DFT results

Crystal & Space group & System & Theory & Formation enthalpy [eV] \\
\hline
Hf2TiC3 & P-3m1 & neutral O interstitial, 24-atom cell, from the pure elements & SevenNet-0 (machine-learned potential) & 0.0 \\
ordered Sc$_{0.8}$In$_{0.2}$N & R-3m, no. 166 & neutral N-site vacancy (site 1 of 3), 30-atom supercell, referenced to the pure elements & r²SCAN & 4.2 \\